{"compound": "the gas-phase reaction Rh2Cl2(PF3)4 → Rh2Cl2(PF3)3 + PF3", "method": "a collision-limit estimate on CCSD(T)//PBE0-D3(BJ) with Lindemann falloff", "remark": "not checked against measurements", "log10(k_max / s⁻¹) at 300 °C in 100 Pa N2, with k_max an upper bound on the rate constant": -0.6}
{"compound": "the gas-phase reaction Al(EtCp) → AlH + cyclo[C(CHCH3)CHCHCHCH]", "method": "transition-state theory on r2SCAN-D4//PBE0-D3(BJ) with Lindemann falloff", "remark": "the same calculation in ωB97M-V missed its lab check on main-group rates; the saddle lies below the separated products", "log10(k_max / s⁻¹) at 300 °C in 100 Pa N2, with k_max an upper bound on the rate constant": -9.0}
{"compound": "gas-phase reaction Al(CH3CH(CH3)O)(C2H5)2 → Al(CH3CH(CH3)O)(C2H5)(CH2) + CH3", "method": "a collision-limit estimate on CCSD(T)//PBE0-D3(BJ) with Lindemann falloff", "remark": "not checked against measurements", "log10(k_max / s⁻¹) at 300 °C in 100 Pa N2, with k_max an upper bound on the rate constant": -11.8}
{"compound": "gas-phase reaction Ir(CH2CHCHCH2)Cp → IrCp + CH2CHCHCH2", "method": "a collision-limit estimate on CCSD(T)//PBE0-D3(BJ) with Lindemann falloff", "remark": "not checked against measurements; the products need a change of spin", "log10(k_max / s⁻¹) at 300 °C in 100 Pa N2, with k_max an upper bound on the rate constant": -21.5}
{"compound": "gas-phase reaction AlHF2 → AlHF + F", "method": "a collision-limit estimate on ωB97M-V//PBE0-D3(BJ) with Lindemann falloff", "remark": "not checked against measurements", "log10(k_max / s⁻¹) at 300 °C in 100 Pa N2, with k_max an upper bound on the rate constant": -46.3}
{"compound": "the gas-phase reaction Al(C2H5)2I → Al(C2H5)I + C2H5", "method": "a collision-limit estimate on ωB97M-V//PBE0-D3(BJ) with Lindemann falloff", "remark": "not checked against measurements", "log10(k_max / s⁻¹) at 300 °C in 100 Pa N2, with k_max an upper bound on the rate constant": -8.9}
{"compound": "the gas-phase reaction CH3NHCH2CH2N(CH3)CH3 → CH3NHCH2CH2NCH3 + CH3", "method": "a collision-limit estimate on ωB97M-V//PBE0-D3(BJ) with Lindemann falloff", "remark": "not checked against measurements", "log10(k_max / s⁻¹) at 300 °C in 100 Pa N2, with k_max an upper bound on the rate constant": -9.2}
{"compound": "the gas-phase reaction CH2NH → CH2N + H", "method": "a collision-limit estimate on r2SCAN-D4//PBE0-D3(BJ) with Lindemann falloff", "remark": "not checked against measurements", "log10(k_max / s⁻¹) at 300 °C in 100 Pa N2, with k_max an upper bound on the rate constant": -18.8}
{"compound": "gas-phase reaction Al(CH3CH(CH3)O)(C2H5)2 → Al(C2H5)2 + CH3CH(CH3)O", "method": "a collision-limit estimate on PBE0-D3(BJ) with Lindemann falloff", "remark": "not checked against measurements", "log10(k_max / s⁻¹) at 300 °C in 100 Pa N2, with k_max an upper bound on the rate constant": -22.2}
{"compound": "gas-phase reaction SiI3OH → SiI2OH + I", "method": "a collision-limit estimate on PBE0-D3(BJ) with Lindemann falloff", "remark": "not checked against measurements", "log10(k_max / s⁻¹) at 300 °C in 100 Pa N2, with k_max an upper bound on the rate constant": -8.9}
{"compound": "the gas-phase reaction Ir(MeCp)(cod) → Ir(MeCp) + cod", "system": "cod: 1,5-cyclooctadiene", "method": "a collision-limit estimate on ωB97M(2)//PBE0-D3(BJ) with Lindemann falloff", "remark": "not checked against measurements; the products need a change of spin", "log10(k_max / s⁻¹) at 300 °C in 100 Pa N2, with k_max an upper bound on the rate constant": -27.2}
{"compound": "gas-phase reaction Al(CH3CH(CH2)CH3)I2 → AlI2 + CH3CH(CH2)CH3", "method": "a collision-limit estimate on PBE0-D3(BJ) with Lindemann falloff", "remark": "not checked against measurements", "log10(k_max / s⁻¹) at 300 °C in 100 Pa N2, with k_max an upper bound on the rate constant": -8.0}